Calculated properties

Compound; Symmetry; Theory; Result
CaCu₁₀Y; Pmmm; DFT (r2SCAN); "σ_abs/V for a small spherical nanoparticle in water at λ = 400–700 nm 27 μm²/μm³; σ_abs/V for a small spherical nanoparticle in water at λ = 700–1350 nm 3.1 μm²/μm³"
F₁₄Fe₇O₂; P1̄; r²SCAN+U; "principal EFG component V_zz at the O site -2.82 ×10²¹ V/m²; asymmetry parameter η of the O EFG tensor 0.76; O quadrupolar coupling magnitude 1.74 MHz; O NQR frequency ν_NQR (highest line) 0.480 MHz"
CsI₈MnZn₂; R3̄; r²SCAN+U+rVV10; ΔH_f -0.79 eV/atom
AmF₄Fr₂O₂; C2/m; DFT (r2SCAN); "ΔE_hull 0.0 meV atom⁻¹; mass density 6.90 g/cm3; formation energy with SOC -2.900 eV/atom"
IrLaNi; Imma; DFT (r2SCAN); "La 5d orbital occupancy per atom 2.4; La 5d-band center vs. E_F (occupied states) -3.04 eV; La 4f orbital occupancy per atom 0.3; La 4f-band center vs. E_F (occupied states) -2.09 eV; Ni 3d orbital occupancy per atom 8.8; Ni 3d-band center vs. E_F (occupied states) -1.78 eV"
CaIrSn2; Cmcm; DFT (r2SCAN); "Drude plasma frequency 4.02 eV; Fermi velocity v_F (rms) 6.34 ×10⁵ m/s; λ × ρ_0 20.5 ×10⁻¹⁶ Ω m²; minimum plasma frequency 3.29 eV; maximum Drude plasma frequency 4.68 eV; figure of merit ρλ along the optimal transport axis 15.5 ×10⁻¹⁶ Ω m²"
Ac₂CuKO₅; P4/mbm; DFT (r2SCAN); "calculated smallest direct band-gap energy E_g,dir 1.54 eV; calculated fundamental gap including spin–orbit effects 1.40 eV"
GaNdNi; Pnma; DFT (r2SCAN); "principal EFG component V_zz at the Ni site 1.59 ×10²¹ V/m²; asymmetry parameter η of the Ni EFG tensor 0.23; Ni quadrupolar coupling magnitude 6.21 MHz; Ni NQR frequency ν_NQR (highest line) 3.13 MHz; principal EFG component V_zz at the Ga site -4.02 ×10²¹ V/m²; asymmetry parameter η of the Ga EFG tensor 0.78"
S₃SeSn₃; Cmcm; r²SCAN+rVV10; "real part of the relative permittivity at 633 nm 12; optical dielectric constant (imaginary part, 633 nm) 8.1"
C3H9ClN4O7; P-1; r²SCAN+rVV10; "C 2p orbital occupancy per atom 2.5; mean energy of the filled carbon 2p states measured from the valence band edge -4.87 eV; H 1s orbital occupancy per atom 0.5; mean energy of the filled hydrogen 1s states measured from the valence band edge -5.52 eV; O 2p orbital occupancy per atom 4.4; mean energy of the filled oxygen 2p states measured from the valence band edge -3.48 eV"
AuO₆V₂; P1̄; r²SCAN+U; "principal EFG component V_zz at the V site 1.71 ×10²¹ V/m²; asymmetry parameter η of the V EFG tensor 0.63; V quadrupolar coupling magnitude 2.15 MHz; V NQR frequency ν_NQR (highest line) 0.441 MHz"
MoPd₄Pt₄; I4/mmm; DFT (r2SCAN); "CIELAB lightness 88; redness (a*) 0.00; b* value 0.00; chroma C* 0.00"
Li₄Na₃Sn₂; P3̄m1; DFT (r2SCAN); "Sn 5s partial density of states at the Fermi level per eV per Sn atom 0.013; Sn 5p partial density of states at the Fermi level per eV per Sn atom 1.08"
Ta2Ir2Au; P4/mbm; DFT (r2SCAN); mean atomic volume 16.9 A^3/atom
GaIn₄Mg; Pmmm; DFT (r2SCAN); mean atomic volume 24.0 A^3/atom
Mg₅PdRh₂; Pbam; DFT (r2SCAN); "λ_dip (reflectance) 650 nm; reflectivity at the bottom of the spectral dip 51 %"